1. (100)-oriented LaAg₄Al₂ surface [I4/mmm], film 10.4 angstroms in thickness: r2SCAN+SOC (remark: doubtful: it includes the strain energy of another functional's geometry) E_surf 1.13 J m⁻²
2. (010)-oriented TaPd₆Cu₅ surface [Cmmm], film 17.6 angstroms in thickness: optB88-vdW (remark: doubtful: it includes the strain energy of another functional's geometry) E_surf 1.62 J m⁻²
3. (001)-oriented RhPt₈Pd₂ surface [C2/m], film 17.8 angstroms in thickness: optPBE-vdW density of states N(E) averaged over approximately EF ± 0.2 eV 1.840 states/eV per atom
4. Bi2Pd [Fm-3m], neutral Bi vacancy, 24-atom cell, Pd-rich: DFT-PBEsol (remark: doubtful) E_f 1.05 eV
5. Au₉Ag₂Sn [P4/mmm], neutral silver-on-gold antisite defect (site 3 of 4), 24-atom supercell: DFT (r2SCAN) density of states N(E) averaged over approximately EF ± 0.4 eV 0.319 states/eV per atom
6. (112̄0)-oriented YSiO surface [R3̄m], film 9.4 angstroms in thickness: MACE-MPA-0 (machine-learned potential) E_surf 1.07 J m⁻²
7. LaTa₂Si₂C [P4/mmm]: DFT-PBEsol calculated bandgap energy 0.00 eV
8. InAlPSb [Cm], neutral phosphorus monovacancy (site 2 of 4), 32-atom supercell, elemental reference states: DFT-PBEsol E_f 3.12 eV
9. In₅P₄Sb, slab model of the (010) surface, film thickness ~11 Å, {110}-oriented with respect to the parent cubic axes, As in place of the outermost P: DFT (r2SCAN) ionisation energy 4.68 eV
10. InGa4Al [C2/m]: PET-OMat-S (machine-learned potential) average volume per atom 20.7 Å^3/atom
11. AgCdAlTe₃ [Cm], gallium at the cadmium position, sublattice concentration 1/6: DFT (LDA) (remark: doubtful) net spin magnetic moment per cell 0.000 Bohr magnetons, maximum local spin moment 0.000 Bohr magnetons
12. (112̄0)-oriented Y₅P₄Sb surface [R3̄m], film 6.0 angstroms in thickness: DFT (r2SCAN) nearest-neighbor distance averaged over all atoms 2.818 Å, film thickness measured between the outermost atomic centers 4.839 Å, min. internuclear distance 2.747 Å
13. (101̄0)-oriented TaFeB surface [P6̄2m], film 10.2 angstroms in thickness: hybrid DFT (HSE06) density of states N(E) averaged over approximately EF ± 0.2 eV 0.255 states/eV per atom, spin polarization around the Fermi energy -3.96 %, maximum local spin moment 2.899 Bohr magnetons
14. YbMgSn [P31m], neutral tin monovacancy (next to 3 Mg and 6 Yb), 27-atom supercell: r2SCAN0 (remark: 4f levels left out) calculated largest energy gap near the Fermi level 0.324 eV, calculated E_LUMO − E_HOMO 0.000 eV
15. ZnCd₃Ge₄N₈ [P1]: DFT (r2SCAN) average volume per atom 12.8 Å^3/atom
16. (110)-oriented Ta₃Cr surface [P4/mmm], film 4.5 angstroms in thickness: DFT (LDA) (remark: doubtful) density of states N(E) averaged over approximately EF ± 0.2 eV 1.524 states/eV per atom
17. Mn₂Te₃ [P6₃/mcm]: DFT (r2SCAN) (remark: doubtful: it includes the strain energy of another functional's geometry) heat of formation -0.32 eV per atom
18. PuO [R-3m], neutral O vacancy, 28-atom cell: DFT (r2SCAN) (remark: doubtful) density of states N(E) averaged over approximately EF ± 0.4 eV 0.851 states/eV per atom
19. Tl₄CdHgSe₄ [P2/m]: N12 average volume per atom 31.8 Å^3/atom
20. Ca₂Ag₆Zn [P3̄m1]: PET-MAD-S 1.6 (machine-learned potential) (remark: without LO-TO splitting) highest Γ-point phonon frequency 196 cm-1
21. BaIn4Ga3 [P4/mmm], Sr substituting for Ba, 1 in 4: r2SCAN+SOC energy of substitution 0.51 eV
22. CaPtZnAl₂ [I4mm], gold at the zinc position, sublattice concentration 1/9: PET-OMAD-S (machine-learned potential) energy of substitution -0.82 eV
23. scandium niobate [I4₁/a]: HSE06+BSE lowest direct exciton binding energy 0.670 eV, energy of the first bright exciton 4.629 eV, photon energy at which the absorption coefficient reaches 10 μm⁻¹ 4.727 eV, reflectance at 589 nm 16.53 %, n(589 nm) 2.370
24. Rh₄MnNiSe₁₂ [P1̄]: DFT-PBEsol calculated density 7.495 g/cm^3, nearest-neighbor distance averaged over all atoms 2.408 Å, lattice constant a 6.091 Å, b 6.092 Å, lattice constant c 9.330 Å, average distance between Ni and its 6 nearest neighbours 2.421 Å